DFT results

AgCrF4 in #14
functional: r2SCAN+U
rms vibrational amplitude of F in the a direction at 298 K: 0.128 angstrom
rms displacement of F along the b axis at 298 K: 0.127 angstrom
rms vibrational amplitude of fluorine in the c direction at 298 K: 0.119 angstrom

minrecordite CaZn(CO3)2
functional: r2SCAN
rms vibrational amplitude of calcium in the c direction at 298 K: 0.086 angstrom
Ca RMS displacement ⊥ c at 298 K: 0.093 angstrom
rms vibrational amplitude of zinc in the c direction at 298 K: 0.091 angstrom
Zn RMS displacement ⊥ c at 298 K: 0.084 angstrom
rms vibrational amplitude of carbon in the c direction at 298 K: 0.088 angstrom
C RMS displacement ⊥ c at 298 K: 0.079 angstrom

ScPtP in #62
functional: r2SCAN
rms vibrational amplitude of P in the a direction at 298 K: 0.081 angstrom
rms displacement of P along the b axis at 298 K: 0.068 angstrom
rms vibrational amplitude of phosphorus in the c direction at 298 K: 0.069 angstrom

HfSiO4 in #141
functional: r2SCAN
rms vibrational amplitude of hafnium in the c direction at 298 K: 0.048 angstrom
Hf RMS displacement ⊥ c at 298 K: 0.051 angstrom
rms vibrational amplitude of silicon in the c direction at 298 K: 0.046 angstrom
Si RMS displacement ⊥ c at 298 K: 0.055 angstrom
rms vibrational amplitude of oxygen in the c direction at 298 K: 0.063 angstrom
O RMS displacement ⊥ c at 298 K: 0.075 angstrom